Compound & System & Theory & Remark & log10[uptake rate on Co(0001) / uptake rate on SiO2] at 150 °C & log10[uptake rate on Co(0001) / uptake rate on SiO2] at 250 °C & log10[uptake rate on Co(0001) / uptake rate on SiO2] at 350 °C \\
\hline
bare Co(0001) versus amorphous SiO2 with 4.1 OH per nm² & initial uptake of bis(cyclopentadienyl)cobalt after the inhibitor acetylacetone (enol) (100 Pa; a layer with a one-molecule gap in each cell wherever it stays), precursor at 10 Pa & transition-state theory on r2SCAN+rVV10 (no better than guessing on published processes) & this method missed its lab check on sticking probabilities; first steps on ideal surfaces, not a film's selectivity; one patch of a glass that a learned potential made; the slab has a lower form; this approach missed its lab check on selectivity; uptake on Co(0001) may be too high & 5.7 & 4.5 & 3.8 \\